Calculated properties

HSEsol run on Mg8Hg8Zn16Se31S (Cm) finished: calculated energy gap = 1.91 eV